DFT results

Compound, Case, Functional, Remark, Initial-state O 1s binding-energy shift (relative to its element's mean in the defect-free film) [eV], Initial-state O 1s binding-energy shift (relative to the same atom without the defect) [eV]
amorphous In-Zn oxide (In:Zn = 1:1), "O atom (bonded to 2 In and 2 Zn; 2.62 Å from the defect) at an O vacancy (charge +2; the missing O was bonded to 2 In and 2 Zn; nearest metals Zn at 2.3 Å, In at 2.5 Å, In at 2.7 Å, Zn at 3.1 Å and Zn at 3.2 Å)", DFT (r2SCAN), "not checked against measurements; a learned potential made the glass; without the cell's charged background, about 0.2 eV higher per unit of positive charge; with the core hole its sign may differ", 0.20, 0.31